* ZrCa2SiO6 (space group P4/mmm, #123), 2:2 superlattice: MACE-MPA-0 (machine-learned potential) formation energy -2.99 eV/atom
* NaCl-type cadmium sulfide: TASK calculated band gap 1.33 eV; vs measured: CdS (P63mc): band gap = 2.42 eV (bulk)
* ZnMgSrBaN (space group Pmmm, #47), 3:3 superlattice: r²SCAN calculated band gap 0.00 eV
* Ti3Te (space group Cmcm, #63): LDA (remark: doubtful: it includes the strain energy of another functional's geometry) formation energy -0.35 eV/atom
* Ba2AgAuIn (space group Pmmm), 1 + 1 superlattice: PET-MAD-S 1.6 (machine-learned potential) shear modulus (Hill average) 14.30 GPa, Young's modulus (Hill average) 37.70 GPa, Poisson's ratio (Hill average) 0.318, longitudinal speed of sound in a polycrystal 2.697 km/s, transverse speed of sound in a polycrystal 1.394 km/s, elastic Debye temperature 147.4 K
* YLaAs2Te2 (space group Pmc21, #26), 1:1 superlattice: PET-MAD-S 1.6 (machine-learned potential) elastic Debye temperature 245.4 K
* Mg4Ca2Se3S3 (space group P2/m, #10), 1:1 superlattice: TASK hole mass (harmonic mean over directions) 0.545 m_e
* CdMgBeSSe2 (space group Pmm2, #25), 1:1 superlattice: PBEsol mean electron effective mass 0.18 m_e
* GaAlZn2Y (space group P4/nmm, #129), 1:1 superlattice: r²SCAN formation energy -0.50 eV/atom
* CdZnAs4 (space group P2221, #17), 2:2 superlattice: optB88-vdW formation energy -0.05 eV/atom
* Co2Ru2MoNb (space group P-6m2, #187), 1:1 superlattice: PBEsol formation energy -0.14 eV/atom
* Pt4Fe2WMo (space group P4/mmm, #123), 1:1 superlattice: AM05 net magnetic moment 0.83 μB/atom
* Pt2NiCo (space group Pmmm, #47), 3:3 superlattice: PBEsol calculated band gap 0.00 eV
* AgPSe (space group Pnma, #62): PBEsol formation energy -0.03 eV/atom
* SnInAu2Ag4 (space group P3m1, #156), 1:1 superlattice: LDA density of states within about 0.4 eV of the Fermi level 0.273 states/eV per atom, elastic constant C11 153.6 GPa, elastic constant C12 112.8 GPa, elastic constant C13 83.94 GPa, elastic constant C33 178.6 GPa, elastic constant C44 -1.23 GPa
* BiSbNb2O8 (space group Cm, #8), 2:2 superlattice: r²SCAN volume 13.9 Å³/atom
* Cr4CoRh (space group F-43m), 1 + 1 superlattice: HISS volume 11.3 Å³/atom
* AuAg (space group Pmma, #51), 1:1 superlattice: PBEsol density of states within about 0.4 eV of the Fermi level 0.287 states/eV per atom, shear modulus (Hill average) 36.01 GPa, Young's modulus (Hill average) 99.79 GPa, Poisson's ratio (Hill average) 0.386, longitudinal speed of sound in a polycrystal 3.583 km/s, transverse speed of sound in a polycrystal 1.546 km/s
* HfSnS4 (space group C2/m): HSE06+D3(BJ) calculated band gap 0.91 eV
* Zn2HgSeTe2 (space group C222, #21): optB88-vdW calculated band gap 0.00 eV
* GaAlSeS, sheet: HISS calculated band gap 3.13 eV
* VHfS4 (space group P-3m1, #164): r2SCAN+rVV10 net magnetic moment 0.17 μB/atom
* MgHfZrIn (space group Pmmm), 2 + 2 superlattice: HSE06 calculated band gap 0.00 eV
* PdErAsP (space group P4/nmm, #129): PBEsol+DMFT largest lasting moment of a d shell in the paramagnet 0.038 μB, largest instantaneous moment of a d shell 0.783 μB, mass enhancement of the quasiparticles 1.022